[r2SCAN+rVV10] Hf0.75Zr0.25O2 (Pca2₁) doped with Ge at 3.12% of the cation sublattice, stress-free, one quasi-random Hf23Zr8GeO64 cell: effective coordination number of germanium = 5.7, average bond length lav of Ge = 1.932 angstrom, effective coordination number of hafnium = 6.7, average bond length lav of Hf = 2.127 angstrom, effective coordination number of zirconium = 6.7, average bond length lav of Zr = 2.143 angstrom